Simulation summary

Cl⁺ elimination from MoCl₂Br⁺ in vacuum to yield MoClBr by ωB97M-V//ωB97X-D3(BJ) (remark: not checked against measurements) -> dissociation energy at 0 K 7.89 eV
gas-phase elimination of an atomic hydrogen anion from SnHCl⁻ to leave SnCl by ωB97M-V//ωB97X-D3(BJ) (remark: not checked against measurements) -> dissociation energy at 0 K 3.15 eV
gas-phase dissociation NEt3⁺ → CH3CH2N(CH2)CH2CH3⁺ + CH3, parent molecule: triethylamine by ωB97M-V//ωB97X-D3(BJ) (remark: not checked against measurements) -> dissociation energy at 0 K 1.28 eV
gas-phase dissociation MoCl5(SH)⁺ (rearranged) → MoCl4(SH)⁺ (as loosely held pieces) + Cl by ωB97M-V//ωB97X-D3(BJ) (remark: not checked against measurements) -> dissociation energy at 0 K 1.58 eV
gas-phase dissociation AlEt2⁻ → AlEt + C2H5⁻ by ωB97M-V//ωB97X-D3(BJ) (remark: not checked against measurements) -> dissociation energy at 0 K 2.82 eV
the gas-phase dissociation SiH2(NCO)⁻ → SiH2⁻ + NCO by ωB97M-V//ωB97X-D3(BJ) (remark: not checked against measurements) -> dissociation energy at 0 K 4.84 eV
gas-phase dissociation SnMe3(GeH3)⁻ → SnMe3 + GeH3⁻ by ωB97M-V//ωB97X-D3(BJ) (remark: not checked against measurements; the ion is at best metastable) -> dissociation energy at 0 K 1.00 eV
gas-phase dissociation AlCl2(SMe)⁻ → AlCl2 + SMe⁻ by ωB97M-V//ωB97X-D3(BJ) (remark: not checked against measurements) -> dissociation energy at 0 K 2.99 eV